First-principles data

Formula	Case	Method	Remark	Electric quadrupole coupling constant C_Q of the O-17 nucleus [MHz]	ηQ
amorphous multicomponent oxide with In, Ga and Zn cations in a mole ratio of 2:1:2	O atom (bonded to 3 In and 1 Zn; 2.96 Å from the defect) at an O vacancy holding one H (charge +1; as H on metal; the missing O was bonded to 2 In and 2 Zn; nearest metals In at 2.1 Å, In at 2.3 Å, Zn at 2.5 Å, Zn at 3.1 Å and In at 3.7 Å)	r2SCAN	such values missed their lab check; a learned potential made the glass	-3.33	0.49
In2O3 in the amorphous state	O atom (bonded to 4 In; 3.65 Å from the defect) at an O vacancy holding one H (charge +1; as H on metal; the missing O was bonded to 3 In; nearest metals In at 1.9 Å, In at 2.0 Å, In at 2.9 Å, In at 3.6 Å and In at 3.7 Å)	r2SCAN	such values missed their lab check; a learned potential made the glass; the sign means little, as η is near 1	-1.67	0.91